DFT (PBE) gives the neutral point defect Cu_i in CdZrN2 in R-3m, #166 (28-atom cell, from the pure elements) (remark: doubtful: it includes the strain energy of another functional's geometry) an energy of formation of 3.94 eV. PET-MAD-S 1.6 (machine-learned potential) predicts that the neutral point defect Li_i in InGa3Al2N6 in P3m1, #156 (36-atom cell, from the pure elements) has an energy of formation of 0.29 eV. PET-MAD-S 1.6 (machine-learned potential) predicts that the neutral point defect Vac_Zn in tetragonal BaZn2As2 (25-atom cell, from the pure elements) has an energy of formation of 1.69 eV. PET-OMAD-S (machine-learned potential) predicts that the neutral point defect Te_Ga (site 2 of 3) in InGa3TeSe3 in P3m1, #156 (under +2% of biaxial strain in the (0001) plane (on the ordered crystal's own axes), 32-atom cell, from the pure elements) (remark: doubtful: it includes the strain energy of another functional's geometry) has an energy of formation of 2.08 eV. DFT-LDA gives the neutral point defect Vac_Cd (site 2 of 2) in ordered CdTe0.75Se0.25 in R3m, #160 (under -3% of biaxial strain in the (111) plane, 32-atom cell, from the pure elements) (remark: doubtful) an energy of formation of 1.78 eV. rev-vdW-DF2 gives the neutral point defect Vac_As (next to 4 Ga) in ordered Ga0.5Al0.5As in R3m, #160 (32-atom cell, from the pure elements) (remark: doubtful: it includes the strain energy of another functional's geometry) an energy of formation of 2.76 eV. DFT (PBEsol) gives a neutral O vacancy (site 5 of 6) in Hf3ZrO8 in Amm2 (24-atom cell, from the pure elements) an energy of formation of 6.18 eV. SevenNet-0 (machine-learned potential) predicts that a neutral Y-on-Ta antisite (site 2 of 2) in LaYTa2O8 in P2 (24-atom cell, from the pure elements) has an energy of formation of 3.95 eV. revPBE gives a neutral Zn-on-Cd antisite (site 2 of 2) in CdZn2O3 in Cm (36-atom cell, from the pure elements) (remark: doubtful: it includes the strain energy of another functional's geometry) an energy of formation of -1.29 eV. DFT (PBE) gives the neutral point defect Vac_Sb in Ga2AlAs2Sb in Imm2, #44 (30-atom cell, from the pure elements) (remark: doubtful: it includes the strain energy of another functional's geometry) an energy of formation of 1.62 eV. DFT (r2SCAN) predicts that the neutral point defect S_Se in Zn2Hg2S3Se in Pmm2, #25 (32-atom cell, from the pure elements) (remark: doubtful: it includes the strain energy of another functional's geometry) has an energy of formation of -0.04 eV. DFT (PBEsol) gives a neutral Ge interstitial in PbSi2Ge3 in P3m1 (24-atom cell, from the pure elements) (remark: doubtful: it includes the strain energy of another functional's geometry) an energy of formation of 0.45 eV. MACE-MPA-0 (machine-learned potential) gives the neutral point defect Vac_Ga (site 1 of 2) in InGa2AlP4 in Cm, #8 (32-atom cell, from the pure elements) an energy of formation of 3.06 eV. DFT-LDA gives the neutral point defect Vac_Sc (site 2 of 2) in ordered Sc0.75In0.25N in Pmmm, #47 (32-atom cell, from the pure elements) an energy of formation of 9.63 eV. DFT (PBE) predicts that the neutral point defect H_i in In3Ga2Sb2As3 in Cm, #8 (30-atom cell, from the pure elements) has an energy of formation of 0.82 eV. SCC-DFTB (tight binding) predicts that a neutral Si vacancy in diamond cubic Si in Fd-3m (54-atom cell, from the pure elements) has an energy of formation of 4.18 eV. Experiment gives Si (diamond, Fd-3m) a vacancy formation energy of 3.85 eV. revTPSS predicts that a neutral F interstitial in rock-salt PbSe in Fm-3m (32-atom cell, Pb-rich) (remark: doubtful: it includes the strain energy of another functional's geometry) has an energy of formation of -1.97 eV. DFT (PBE) gives the neutral point defect Vac_Si in zinc blende Si0.5Ge0.5 (54-atom cell, Si-rich) (remark: doubtful: it includes the strain energy of another functional's geometry) an energy of formation of 1.77 eV. LAK gives a neutral O interstitial in LaAlO3 in I4/mcm (40-atom cell, from the pure elements) (remark: doubtful: it includes the strain energy of another functional's geometry) an energy of formation of 2.79 eV. DFT-LDA gives the neutral point defect Vac_Zn in Mg2Cu3Zn in R-3m, #166 (24-atom cell, from the pure elements) (remark: doubtful: it includes the strain energy of another functional's geometry) an energy of formation of 2.15 eV. DFT (PBE) gives a neutral N vacancy (site 3 of 3) in Hf4Zr2C3N3 in Cm (24-atom cell, from the pure elements) an energy of formation of 2.94 eV. PBE+D3(BJ) predicts that a neutral W vacancy in NbWS2Se2 in P3m1 (24-atom cell, from the pure elements) has an energy of formation of 5.22 eV. DFT (PBE) predicts that the neutral point defect Vac_Si in ordered TiSi0.5Ge0.5 in Pmmm, #47 (32-atom cell, from the pure elements) (remark: doubtful: it includes the strain energy of another functional's geometry) has an energy of formation of 1.64 eV. PET-OMat-S (machine-learned potential) gives the neutral point defect Vac_Se (next to 3 Mo) in TaMoSe2Te2 in P3m1, #156 (24-atom cell, from the pure elements) (remark: doubtful: it includes the strain energy of another functional's geometry) an energy of formation of 3.25 eV.